Simulation summary

We ran DFT-r2SCAN on Br2Cs (C2/m) (remark: without LO-TO splitting) and found that its top optical phonon is 217 cm⁻¹.
We ran DFT-PBEsol on BiGe2InSe5 (Cm) and found that its lowest optical phonon at the zone centre (negative if imaginary) is -43.73 cm⁻¹.
When Hg2SSe2Zn (Cmc21) is calculated with DFT-r2SCAN, the theoretical band gap is 0.25 eV.
When Cd3Hg2SeTe4 (R3m) is calculated with DFT-r2SCAN, the lattice constant a is 4.588 Å, the lattice constant c is 56.03 Å, the density is 6.476 g/cm³, the mean distance to the nearest neighbour is 2.789 Å, the shortest distance from Cd to its first shell of neighbours is 2.740 Å and the longest distance from Cd to its first shell of neighbours is 2.850 Å.
We ran DFT-r2SCAN on Hg2Mg4SeTe5 (P3m1) (under uniaxial strain of -0.8% in the [11-20] direction) and found that its energy relative to the unstrained cell is 0.246 meV/atom and its uniaxial stress, positive in tension is -0.294 GPa.
We ran rVV10 on Ti2SSeTe2 (P3m1) and found that its lowest optical phonon at the zone centre (negative if imaginary) is 22.34 cm⁻¹.
When AsBi3KRb3Sr4 (I4mm) is calculated with DFT-HSE06, the energy of formation is -0.80 eV per atom.
We ran SevenNet-l3i5 (machine-learned potential) on MoTa7 (Cmmm) and found that its volume is 18.0 Å³ per atom.